DFT results

Formula & System & Theory & Remark & Result \\
\hline
bare Cu(100) & bis(ethylcyclopentadienyl)ruthenium adsorbed on a full inhibitor layer of aniline (bound by aniline → C6H6N* + ½ H2; 3.9 per nm²), less one molecule per cell,, 1.01 nm² cell & transition-state theory on rev-vdW-DF2//r2SCAN+rVV10 & not checked against measurements; crowded by its periodic images; with estimated vibrations & Arrhenius activation energy of molecular desorption (250 °C) 0.68 eV; log10 of the rate constant of molecular desorption in s⁻¹ (150 °C) 10.1; log10 of the rate constant of molecular desorption in s⁻¹ (250 °C) 11.7; log10 of the rate constant of molecular desorption in s⁻¹ (350 °C) 12.7 \\
uncovered Ru(0001) versus amorphous Al$_{2}$O$_{3}$ with a surface density of 7.2 F per nm² & initial uptake of (1-ethyl-1,4-cyclohexadiene)(ethylbenzene)ruthenium with no inhibitor, precursor at 10 Pa & transition-state theory on optB88-vdW//r2SCAN+rVV10 (no better than guessing on published processes) & r2SCAN+rVV10 missed its lab check on sticking probabilities; first steps on ideal surfaces, not a film's selectivity; one patch of a glass that a learned potential made; the slab has a lower form; this approach missed its lab check on selectivity; uptake on Ru(0001) may be too high; uptake on fluorinated Al2O3 is rough & log10 of the uptake rate on Ru(0001) over that on fluorinated Al2O3 (250 °C) 8.8; log10 of the uptake rate on Ru(0001) over that on fluorinated Al2O3 (350 °C) 7.9 \\
amorphous HfO2 surface with 6.7 OH groups per nm² after chemisorption of Mo(CO)6 as Mo(CO)5* with elimination of CO & reaction Mo(CO)5* + H2 → Mo(CO)4(H2)* + CO, 1.19 nm² cell & r2SCAN+rVV10 & one patch of a glass that a learned potential made & length of the new Mo-H bond in the product 2.05 Å \\
amorphous TiO2 with 4.1 OH per nm², carrying the product of Ru(acac)2(CO)2 → Ru(acac)2(CO)* + CO & H2 adsorbed, 1.46 nm² cell & transition-state theory on HSE06-D3(BJ)//r2SCAN+rVV10 & not checked against measurements; one patch of a glass that a learned potential made & log10 of the rate constant of molecular desorption in s⁻¹ (450 °C) 13.2 \\
clean (110) facet of W & reaction Y(MeCp)3 → C18H20Y* + H* (by C-H scission; Y(MeCp)3 = tris(methylcyclopentadienyl)yttrium) at a full inhibitor layer of aniline (bound by aniline → C6H6N* + ½ H2; 2.7 per nm²), 1.48 nm² cell, gas at 10 Pa & transition-state theory on r2SCAN+rVV10 & not checked against measurements; assumes that the H is carried off; the inhibitors move aside, over an unknown barrier; with estimated vibrations & log10 of the net rate per site in s⁻¹, ignoring competing reactions (150 °C) -2.1; log10 of the net rate per site in s⁻¹, ignoring competing reactions (250 °C) -2.3; log10 of the net rate per site in s⁻¹, ignoring competing reactions (350 °C) -2.3 \\
methylated amorphous SiO$_{2}$ as a model for SiOCH, with 2.8 Si–CH$_{3}$ nm⁻² and 1.4 OH nm⁻² & reaction O-H* + Ru(acac)2(CO)2 → O-Ru(acac)(CO)2* + Hacac (Ru(acac)2(CO)2 = bis(acetylacetonato)dicarbonylruthenium) at a full inhibitor layer of acetic acid (bound by AcOH + OH* → C2H3O2* + H2O; 0.7 per nm²), 1.45 nm² cell, gas at 10 Pa & transition-state theory on optB88-vdW//r2SCAN+rVV10 & not checked against measurements; crowded by its periodic images; from a constrained structure, not a true saddle; one patch of a glass that a learned potential made; the slab may have a lower form; the top may be a constrained point on the way into the layer; with estimated vibrations & log10 of the net rate per site in s⁻¹, ignoring competing reactions (150 °C) -13.1; log10 of the net rate per site in s⁻¹, ignoring competing reactions (250 °C) -11.0; log10 of the net rate per site in s⁻¹, ignoring competing reactions (350 °C) -9.7 \\
clean (0001) facet of Co & reaction CoCp(CO)2 → Co(C5H5)(CO)* + CO* (CoCp(CO)2 = dicarbonyl(cyclopentadienyl)cobalt) at a full inhibitor layer of acetylacetone (enol) (bound by Hacac → C5H7O2* + ½ H2; 2.7 per nm²), 1.47 nm² cell, gas at 10 Pa & transition-state theory on r2SCAN+rVV10 & not checked against measurements; from a constrained structure, not a true saddle; the inhibitors move aside, over an unknown barrier; the top may be a constrained point on the way into the layer; with estimated vibrations & log10 of the net rate per site in s⁻¹, ignoring competing reactions (150 °C) -12.9; log10 of the net rate per site in s⁻¹, ignoring competing reactions (250 °C) -10.8; log10 of the net rate per site in s⁻¹, ignoring competing reactions (350 °C) -9.3 \\
clean (110)-oriented NiAl surface & tetrakis(dimethylamido)hafnium adsorbed on a full inhibitor layer of butanethiol (bound by BuSH → C4H9S* + ½ H2; 6.5 per nm²), less one molecule per cell,, 0.92 nm² cell & r2SCAN+rVV10 & the reference layer relaxed to a lower form & shortest distance from the molecule's H to an inhibitor's H 2.22 Å; height of the precursor's Hf above the undisturbed layer's top heavy atom 2.6 Å; net Bader charge of the adsorbed molecule 0.02 e \\
clean (111) facet of Rh & tetrakis(dimethylamido)hafnium adsorbed, 0.99 nm² cell & r2SCAN+rVV10 & crowded by its periodic images; r2SCAN+rVV10's magnetism here may be an artefact & change in the cell's dipole moment on adsorption (positive if its positive end points outward) 1.01 e Å; change in work function on adsorption -1.87 eV; zero-point correction to the adsorption energy 0.05 eV; harmonic entropy of adsorption (250 °C, 1 bar) -301 J/(mol K) \\
Mo(110), with half a layer of O in threefold hollows (2×1) & tetrakis(dimethylamido)hafnium adsorbed on a full inhibitor layer of butanethiol (bound by BuSH → C4H9S* + ½ H2; 5.0 per nm²), less one molecule per cell,, 1.82 nm² cell, gas at 10 Pa & transition-state theory on r2SCAN+rVV10 & not checked against measurements; the reference layer relaxed to a lower form; with estimated vibrations & log10 of the equilibrium fractional coverage by the intact molecule, ignoring reactions (250 °C) -9.2 \\
clean (100)-oriented TiN surface & reaction TiBr4 → TiBr3* + Br*, 1.16 nm² cell & rev-vdW-DF2//r2SCAN+rVV10 & not checked against measurements & reaction energy (from the separated reactants to the adsorbed products) -2.87 eV \\
fully H-covered 4H-SiC(0001) with one adatom on each top Si site & reaction Mo(PhEt)2 → Mo(PhEt)* + PhEt (Mo(PhEt)2 = bis(ethylbenzene)molybdenum), 0.98 nm² cell & r2SCAN+rVV10 & this method missed its lab check on barriers; a lower path may exist; a structure isn't fully relaxed; on the hexagonally stacked one of this polytype's two terraces & transition-state energy (relative to the separated reactants) 1.45 eV \\
distorted cubic TaN(100), bare & reaction Ta(NMe2)5 → Ta(NMe2)4* + NMe2* (Ta(NMe2)5 = pentakis(dimethylamido)tantalum) at a full inhibitor layer of bis(dimethylamino)dimethylsilane (bound by SiMe2(NMe2)2 → SiC4H12N* + C2H6N*; 1.3 per nm²), less one molecule per cell,, 1.54 nm² cell & r2SCAN+rVV10 & not checked against measurements; from a constrained structure, not a true saddle; its electronic state is in doubt; the ideal slab's distortion is peculiar to this cell & transition-state energy (relative to the separated reactants) -2.16 eV; shift of the transition-state energy by the inhibitor (inhibited less uninhibited surface, each at its best site) 0.57 eV \\
a-Si$_{3}$N$_{4}$ with 4.3 NH$_{2}$/nm² and 4.3 NH/nm² & (cyclopentadienyl)tris(dimethylamido)hafnium adsorbed on a full inhibitor layer of octylphosphonic acid (bound by OctPO3H2 + NH2* → PC8H18O3* + NH3; 4.3 per nm²), less one molecule per cell,, 1.16 nm² cell, gas at 10 Pa & transition-state theory on optB88-vdW//r2SCAN+rVV10 & not checked against measurements; one patch of a glass that a learned potential made; the reference layer relaxed to a lower form; the slab has a lower form; with estimated vibrations & log10 of the equilibrium fractional coverage by the intact molecule, ignoring reactions (250 °C) -6.8 \\
OH-terminated amorphous Al$_{2}$O$_{3}$ (7.2 OH nm⁻²) & MoO2Cl2 adsorbed on a full inhibitor layer of butanoic acid (bound by nPrCOOH + OH* → C4H7O2* + H2O; 4.5 per nm²), less one molecule per cell,, 1.11 nm² cell & rev-vdW-DF2//r2SCAN+rVV10 & not checked against measurements; one patch of a glass that a learned potential made; the reference layer relaxed to a lower form; the slab has a lower form & molecular adsorption energy (negative if bound) -1.02 eV \\
2×1 reconstruction of the Si$_{0.5}$Ge$_{0.5}$ (100) surface terminated with one hydrogen per dimerized atom & reaction Si-H* + Ru(dmbd)(CO)3 → Si-Ru(CO)3(dmbd·H)* (Ru(dmbd)(CO)3 = tricarbonyl(2,3-dimethylbutadiene)ruthenium), 1.22 nm² cell, gas at 10 Pa & transition-state theory on ωB97M-V//r2SCAN+rVV10 & r2SCAN+rVV10 missed its lab check on sticking probabilities; one random arrangement of the alloy; the saddle may be that of another motion; with estimated vibrations & log10 of the rate constant of the reaction from the adsorbed state in s⁻¹ (250 °C) -2.3 \\
hydroxylated hexagonal La$_{2}$O$_{3}$(0001) slab with a surface OH concentration of 10.0 nm⁻² & HfCl4 adsorbed on a full inhibitor layer of butanethiol (bound by BuSH + OH* → C4H9S* + H2O; 5.8 per nm²), 1.20 nm² cell & r2SCAN+rVV10 & not checked against measurements; the slab has a lower form; the surface has many forms, and lower ones may exist & molecular adsorption energy (negative if bound) -0.35 eV \\
Si(100)-(2×1), with one H on each dimer atom, carrying the product of Si-H* + Ru(dmpd)2 → Si-Ru(dmpd)* + Hdmpd (with further changes of bonds) & reaction RuH(dmpd)* + H2 → RuH2* + Hdmpd, 1.18 nm² cell, gas at 10 Pa & transition-state theory on optB88-vdW//r2SCAN+rVV10 & not checked against measurements; a higher saddle may lie on the way; other bonds change too; the precursor's own reaction is doubtful & log10 of the reverse rate constant in s⁻¹ (250 °C) 6.8 \\
bare C54-TiSi2(001) & reaction C3H9Si* → CH3* + C2H6Si* at a full inhibitor layer of (dimethylamino)trimethylsilane (bound by SiMe3(NMe2) → SiC3H9* + C2H6N*; 1.3 per nm²), 1.57 nm² cell & transition-state theory on optB88-vdW//r2SCAN+rVV10 & r2SCAN+rVV10 missed its lab check on layers' densities and losses; the products may lie far above their lowest places; the slab has a lower form; with estimated vibrations & log10 of the reverse rate constant in s⁻¹ (250 °C) 8.2 \\
model native oxide of Mo: a-MoO$_{3}$, 4.1 OH nm⁻² & reaction Ru(EtCp)2 → C14H17Ru* + H* (by C-H scission, and then H2O leaves to the gas; Ru(EtCp)2 = bis(ethylcyclopentadienyl)ruthenium) at a full inhibitor layer of 3-hexyne (bound by hexyne + H* → C6H11*; 2.7 per nm²), less one molecule per cell,, 1.46 nm² cell & HSE06-D3(BJ)//r2SCAN+rVV10 & not checked against measurements; from a constrained structure, not a true saddle; one patch of a glass that a learned potential made & transition-state energy (relative to the separated reactants) 0.45 eV; activation barrier (from the adsorbed state) 1.29 eV; shift of the transition-state energy by the inhibitor (inhibited less uninhibited surface, each at its best site) 0.45 eV \\
clean (10$\bar{1}$0) facet of Ru & MoCl5 adsorbed on a full inhibitor layer of (dimethylamino)trimethylsilane (bound by SiMe3(NMe2) → SiC5H14N* + ½ H2; 2.2 per nm²), less one molecule per cell,, 0.92 nm² cell, gas at 10 Pa & transition-state theory on optB88-vdW//r2SCAN+rVV10 & not checked against measurements; its electronic state is in doubt; r2SCAN+rVV10's magnetism here may be an artefact; the inhibitors move aside, over an unknown barrier; with estimated vibrations & log10 of the equilibrium fractional coverage by the intact molecule, ignoring reactions (400 °C) 0.0 \\
bare Ge(100) slab with buckled Ge–Ge dimers in p(2×2) periodicity & reaction Ge2H6 → GeH2(GeH3)* + H*, 1.28 nm² cell, gas at 10 Pa & transition-state theory on optB88-vdW//r2SCAN+rVV10 & r2SCAN+rVV10 missed its lab check on sticking probabilities; a lower path may exist & Arrhenius activation energy of the reaction from the adsorbed state (250 °C) 0.46 eV; log10 of the rate constant of the reaction from the adsorbed state in s⁻¹ (250 °C) 7.3; log10 of the reverse rate constant in s⁻¹ (250 °C) 0.0; log10 of the forward rate per site in s⁻¹, ignoring the reverse reaction (250 °C) 0.6 \\
wurtzite CoO(0001) with 5.7 bridging OH per nm² (a model of cobalt's native oxide), carrying the product of MoO2Cl2 → MoO2Cl* + Cl* & reaction MoO2Cl* + H2 → MoHOCl(OH)*, 1.40 nm² cell & HSE06-D3(BJ)//r2SCAN+rVV10 & not checked against measurements; other bonds change too & activation barrier (from the adsorbed state) 1.83 eV; transition-state energy (relative to the separated reactants) 1.97 eV; reaction energy (from the separated reactants to the adsorbed products) 0.43 eV \\
Mo(110) with 0.5 ML O in threefold hollows (2×1) versus amorphous SiO$_{2}$ with 4.1 OH per nm² & initial uptake of tetrakis(ethylmethylamido)hafnium with no inhibitor, precursor at 10 Pa & transition-state theory on rev-vdW-DF2//r2SCAN+rVV10 (no better than guessing on published processes) & this method missed its lab check on sticking probabilities; first steps on ideal surfaces, not a film's selectivity; one patch of a glass that a learned potential made; the slab has a lower form; this approach missed its lab check on selectivity; uptake on O-covered Mo may be too high; uptake on SiO2 may be too high & log10 of the uptake rate on O-covered Mo over that on SiO2 (150 °C) 0.0; log10 of the uptake rate on O-covered Mo over that on SiO2 (250 °C) 0.0; log10 of the uptake rate on O-covered Mo over that on SiO2 (350 °C) 0.0 \\
hydroxylated monoclinic ZrO$_{2}$($\bar{1}$11) with 4.5 bridging OH nm⁻² & reaction Ru(acac)2(CO)2 → RuC12H14O6* (in which its C bonds to the surface's O; Ru(acac)2(CO)2 = bis(acetylacetonato)dicarbonylruthenium), 1.33 nm² cell, gas at 10 Pa & transition-state theory on r2SCAN+rVV10 & this method missed its lab check on sticking probabilities; crowded by its periodic images; includes a rearrangement of the surface; the adsorbed molecule has a nearly broken bond; the saddle may be that of another motion; with estimated vibrations & log10 of the net rate per site in s⁻¹, ignoring competing reactions (150 °C) -18.3; log10 of the net rate per site in s⁻¹, ignoring competing reactions (250 °C) -12.2; log10 of the net rate per site in s⁻¹, ignoring competing reactions (350 °C) -9.0; log10 of the net rate per site in s⁻¹, ignoring competing reactions (450 °C) -8.2 \\
clean (100)-oriented TiC surface & reaction Hf(NMe2)4 → C8H23HfN4* + H* (by C-H scission; Hf(NMe2)4 = tetrakis(dimethylamido)hafnium), 1.21 nm² cell & RPBE//r2SCAN+rVV10 & not checked against measurements & reaction energy (from the separated reactants to the adsorbed products) 1.44 eV \\
amorphous Si$_{2}$N$_{2}$O functionalized with NH$_{2}$ at 1.7/nm², OH at 3.4/nm² and NH at 3.4/nm² & reaction O-H* + Hf(MeCp)2Me(OMe) → O-Hf(MeCp)2(OMe)* + CH4 (Hf(MeCp)2Me(OMe) = methoxo(methyl)bis(methylcyclopentadienyl)hafnium), 1.18 nm² cell & r2SCAN+rVV10 & not checked against measurements; its edge-sharing tetrahedra may be unusually reactive; one patch of a glass that a learned potential made; the slab has a lower form & reaction energy (from the separated reactants to the adsorbed products) -2.47 eV; reaction energy (from the separated reactants to the separated products) -2.27 eV; reaction energy (from the separated reactants to the separated products, with the surface annealed) -2.46 eV; desorption energy of the gaseous product 0.20 eV \\
bare W-terminated (0001) WC & reaction MoO2Cl2 → MoO2Cl* + Cl* at a full inhibitor layer of (dimethylamino)trimethylsilane (bound by SiMe3(NMe2) → SiC4H12N* + CH3*; 1.1 per nm²), 0.88 nm² cell, gas at 10 Pa & transition-state theory on optB88-vdW//r2SCAN+rVV10 & not checked against measurements; an upper limit; with estimated vibrations & log10 of the reaction probability per collision (400 °C) 0.0 \\
clean (111) facet of Pt & HfCl4 adsorbed on a full inhibitor layer of butanal (bound by butanal → C4H7O* + ½ H2; 5.4 per nm²), less one molecule per cell,, 1.67 nm² cell & r2SCAN+rVV10 & not checked against measurements; the reference layer relaxed to a lower form & molecular adsorption energy (negative if bound) -1.40 eV \\